Calculated properties

According to harmonic transition-state theory on RPBE//rev-vdW-DF2, the reaction Al(acac)(CH3)* → Al(acac)* + CH3* on Co(0001) (acac: acetylacetonate) has a log10 of the forward rate constant in s⁻¹ (200 °C) of 1.8, a log10 of the forward rate constant in s⁻¹ (300 °C) of 3.7, a log10 of the forward rate constant in s⁻¹ (400 °C) of 5.0 and a log10 of the backward rate constant in s⁻¹ (300 °C, per site at unit coverages) of -4.2.

At the r2SCAN+rVV10 level, the reaction O-SiH2(NEt2)* → O-SiH2(NHEt)* + CH2=CH2 (alkene elimination; following O-H* + SiH2(NEt2)2 → O-SiH2(NEt2)* + HNEt2; the grafted Si is bonded to one O of the surface) on alpha-cristobalite SiO2 (101) surface, single silanol coverage 4.9 /nm² (surface cell area 1.63 nm²) shows a O-H distance at the transition state (a bond that the reaction forms) of 1.22 Å, a N-H distance at the transition state (a bond that the reaction forms) of 1.02 Å, a N-C distance at the transition state (a bond that the reaction breaks) of 2.02 Å, a C-H distance at the transition state (a bond that the reaction breaks) of 1.38 Å, a O-H distance at the transition state (a bond that the reaction breaks) of 2.22 Å and a lower bound on the transition state's imaginary frequency of 967 cm-1.

At the ωB97M-V/SMD//B3LYP-D4 with no outer waters level, the water-solvated [Co(C5H7O2)(OH)(H2O)2] complex (trigonal bipyramidal, quartet, ligand bound by 2 carbonyl O; ligand, in any protonation state: acetylacetonate) shows a lowest Wiberg bond order from Co to the ligand's carbonyl O of 0.21, a highest Wiberg bond order from Co to the ligand's carbonyl O of 0.22, a Wiberg bond order from Co to hydroxide of 0.37, a lowest Wiberg bond order from Co to water of 0.10 and a highest Wiberg bond order from Co to water of 0.16.

According to optB88-vdW//r2SCAN+rVV10, an inhibitor layer of benzenethiol (bound by PhSH → C6H5* + S* + ½ H2) on clean (0001) surface of ruthenium (1.57 nm² surface unit cell) (remark: r2SCAN+rVV10 missed its lab check on layers' densities and losses; the first product reacted further; this form may be reached only by further steps) has a reaction energy per added molecule (from 0 to 0.6 per nm²) of -4.43 eV, a reaction energy per added molecule (from 0.6 to 1.3 per nm²) of -4.04 eV, a reaction energy per added molecule (from 1.3 to 1.9 per nm²) of -3.81 eV and a reaction energy per added molecule (from 1.9 to 2.5 per nm²) of -2.34 eV.